First-principles data

[optB88-vdW//rev-vdW-DF2] reaction AlBr* → Al* + Br* on Al-terminated γ-TiAl(110) (remark: this method puts whole depositions too far uphill): reaction energy relative to isolated adsorbed species, without coadsorbate interactions = 0.79 eV
[PBEsol] amorphous SiO2 slab bearing 4.1 OH per square nanometer of surface, band of the antisymmetric C-H stretch of CH3 bonded to N (4 modes per cell) at the reacting site after the step O-H* + O-Hf(NEtMe)3* → (O)2Hf(NEtMe)2* + HNEtMe (earlier: Hf(NEtMe)4 binds at O-H and loses NEtMe as HNEtMe), lateral cell size 1.5 nm² (remark: such values missed their lab check in r2SCAN+rVV10; one small patch, and a learned potential made the glass; the product may have lower forms): ω_harm (intensity-weighted mean) = 2944 cm^-1
[RPBE ΔSCF on r2SCAN+rVV10 geometries] Ir(111) (clean surface), C atom (in C2H6N; bonded to 3 H and N; one of 2 alike) of the adsorbed product of the step Hf(NMe2)4 → Hf(NMe2)3* + NMe2*, adsorbed at an areal density of 0.98/nm² (remark: its lab check passed, but had no case like this; the product may have lower forms): C 1s core-electron binding energy (CEBE) from EF on a scale anchored to one measured line = 285.08 eV
[PBE0-D3(BJ)//ωB97X-D3(BJ)] e⁻ + S2Cl2 → [SCl]⁻ + SCl (DEA, gas phase), parent molecule: disulfur dichloride (remark: not checked against measurements): 0 K thermochemical limit for the reaction = 0.32 eV
[rev-vdW-DF2] Mn_Zr defect in a free-standing 1T-ZrSe2 monolayer (remark: not checked against measurements): formation energy when neutral (from α-Mn and hcp Zr) = 3.30 eV
[RPBE on r2SCAN geometries] hexagonal Ti3SiC2 (titanium carbosilicide) (P63/mmc, #194), vacancy-mediated migration of W, occupying the Si lattice site, associated with a missing Si atom (remark: not checked against measurements): vacancy–solute binding energy, positive for attraction = -0.03 eV
[scalar-relativistic r2SCAN] pair of neutral Na and V atoms in vacuum, positive sign corresponds to δ+ on V, lowest electronic state obtained: dipole moment μ at an interatomic distance of 1 Å = -1.25 D, dipole moment μ at an interatomic distance of 1.1 Å = -1.09 D, dipole moment μ at an interatomic distance of 1.2 Å = -0.70 D, dipole moment μ at an interatomic distance of 1.3 Å = -0.48 D, dipole moment μ at an interatomic distance of 1.4 Å = -0.41 D, dipole moment μ at an interatomic distance of 1.5 Å = -0.44 D
[HSE06 on r2SCAN geometries (VASP)] cubic Ge (germanium) (Fd-3m, #227), C substituting for Ge at an extrinsic stacking fault (ESF) on (111), net charge 0, measured from its energy on the bulk site (remark: not checked against measurements): relative energy of the site with local cubic stacking at a distance of 1.2 Å from the middle of the fault = -0.002 eV, site energy at 2.0 Å from the fault center (hexagonal stacking) = 0.029 eV, relative energy of the site with local cubic stacking at a distance of 5.3 Å from the middle of the fault = -0.009 eV
[r2SCAN-D4//PBE0-D3(BJ)] gas-phase reaction BH2F → BF + H2 (remark: not checked against measurements): reaction enthalpy at 298 K = 223.4 kJ/mol
[r²SCAN] Si2N2O (Cmc21), interstitial Ti, in the lowest form on its migration path (remark: a rival form or path lies close; not checked against measurements): V_rel (q = +2, EF = VBM) = -6.5 Å^3, Ω_rel for q = +2 with EF at the conduction-band minimum = 14.7 Å^3
[harmonic transition-state theory on optB88-vdW//rev-vdW-DF2] H loss from cyclo[C(CH3)CH2CH2CH2CH]* to the surface, giving cyclo[C(CH3)CH2CH2CHCH]* + H*, on Pt(111) (remark: the same calculation in rev-vdW-DF2 missed its lab check on barriers): log10 of the forward rate constant in s⁻¹ at 200 °C = 5.9, log10 of the forward rate constant in s⁻¹ at 300 °C = 7.1, log10 of the forward rate constant in s⁻¹ at 400 °C = 8.1, log10(k_rev/s⁻¹) at 300 °C, per site at unit coverages = 4.7, log10 of the fraction of gas-phase collisions with the surface that lead to reaction at 300 °C = 0.0
[DD-PBE0 on HSE06 geometries] diamond cubic elemental silicon, substitutional Nb dopant (Nb_{Si}), charge 0, spin 1/2, about D2d symmetry, nucleus: Si with 4 Si at 2.35 to 2.36 Å, 4.5 Å from the atom with the most spin, mean of 4 alike (remark: the isotropic part lacks core polarization): Si-29 contact hyperfine constant = 0.97 MHz, anisotropic ²⁹Si hyperfine constant b (A∥ = a + 2b) = 0.17 MHz
[r2SCAN+rVV10] the 180° domain wall on (10-10) in wurtzite AlP, the zigzag inversion boundary IDB* (remark: this method missed its lab check): domain-wall expansion (wall-normal) = 6 pm
[r2SCAN + T-matrix and Boltzmann transport] zincblende GeSi, Se atom occupying a Ge lattice site (Se_{Ge}), ordered approximant, q = +1 defect with 1 unpaired e⁻, 1E20 defects/cc, free-carrier scattering not included (remark: this method missed its lab check on dopants that give free carriers; leaves out scattering by the defect's spin or reorientation; the real, disordered material conducts heat much less well): κL (300 K, boundary MFP 20 nm) = 7.68 W/m·K, κL (300 K, boundary MFP 100 nm) = 14.8 W/m·K, κL (300 K, boundary MFP 1000 nm) = 23.2 W/m·K
[r2SCAN-D4//ωB97X-D3(BJ)] reaction Al(OAc)3(g) + e⁻ → Al(OAc)2(g) + OAc⁻(g) (remark: not checked against measurements): 0 K thermochemical limit for the reaction = 2.73 eV
[r2SCAN+rVV10//rev-vdW-DF2] cleavage of RhCl(PF3)2* into RhCl(PF3)* and PF3* on MnP-type RhSi(011) terminated by Si (axis convention b < a < c) (remark: the same calculation in rev-vdW-DF2 missed its lab check; it probably has a faster way to split): energy barrier for the surface reaction from the adsorbed initial state = 0.85 eV, transition-state energy referenced to the vapor-phase reactant = -3.27 eV
[ωB97M-V/C-PCM//B3LYP-D4] HF-assisted B–F bond hydrolysis in aqueous [B(OH)F2-F]⁻, 3 additional explicit waters, etchant concentration 1 mol/L, direct mechanism with no adduct formation, alternative to the lowest-energy path located (remark: this method missed its lab check): overall free-energy barrier ΔG‡ (25 °C, largest climb from the reactants or any earlier minimum) = 93.8 kJ/mol
[ωB97M-V/C-PCM//B3LYP-D4] the aqueous cleavage of the B-O bond of B(OH)F-OSi(OH)3 (a cluster model of borosilicate glass) by H3PO4, 3 further explicit waters, etchant at 1 mol/L, associative path (remark: this method missed its lab check): overall free-energy barrier ΔG‡ (25 °C, largest climb from the reactants or any earlier minimum) = 50.7 kJ/mol, log10 of the per-bond transition state theory rate in s⁻¹ at 25 °C in 1 M etchant = 3.9
[harmonic transition-state theory on optB88-vdW//rev-vdW-DF2] the reaction CCHCCO* → CCHC* + CO* on Ru(10-15) (remark: the same calculation in rev-vdW-DF2 missed its lab check on barriers): log10 of the forward rate constant in s⁻¹ at 200 °C = 9.9, log10 of the forward rate constant in s⁻¹ at 300 °C = 10.6, log10 of the forward rate constant in s⁻¹ at 400 °C = 11.1, log10(k_rev/s⁻¹) at 300 °C, per site at unit coverages = 4.1
[HSE06] O_i near the a-Al2O3/a-InGaZn4O7 interface, amorphous Al2O3 layer, 5.4 Å away from interface 2, bonded to 1 oxygen when the charge is +2 and to 4 aluminum when it is -2 (remark: one site in one model; the glass itself may hold the carrier; the defect moves or rebonds away from this site; this method missed its lab check): (+2/0) charge transition level above the VBM of amorphous InGaZn4O7 = 0.89 eV, energy from the +2/0 transition level up to the amorphous InGaZn4O7 CBM = 1.58 eV, (+2/0) charge transition level above the VBM of amorphous Al2O3 = 0.69 eV, energy from the +2/0 transition level up to the amorphous Al2O3 CBM = 4.75 eV
[r2SCAN-D4//ωB97X-D3(BJ)] gas-phase ion-pair formation e⁻ + Hdmamp → (CH3)2NCH2C(CH3)2⁺ (rearranged) + OH⁻ + e⁻, parent molecule: 1-dimethylamino-2-methyl-2-propanol (remark: not checked against measurements): 0 K thermochemical limit for the reaction = 7.75 eV
[r2SCAN-D4//PBE0-D3(BJ)] gas-phase reaction SiH3N(CH3)2 → SiHN(CH3)2 + H2 (remark: not checked against measurements): reaction enthalpy at 298 K = 155.9 kJ/mol
[ωB97X-D3(BJ)] gaseous FeBr(CO)2⁻, triplet, anion of: bromodicarbonyliron: Fe partial atomic charge (Hirshfeld) = -0.02 e, Br partial atomic charge (Hirshfeld) = -0.45 e, Hirshfeld partial charge on each coordinated CO = -0.27 e, Hirshfeld atomic spin population of iron = 2.40, Hirshfeld atomic spin population of bromine = 0.08, Hirshfeld-integrated spin density on each CO fragment = -0.24
[r2SCAN+rVV10] Mg/Zr co-substituted wurtzite GaN with cation-site fractions of 16.7% Mg and 16.7% Zr, no applied stress, one SQS realization with cell contents Ga32Mg8Zr8N48: mean in-plane Born effective charge of N (plane normal to c) = -2.76 e, average Born effective charge of N along the c axis = -2.92 e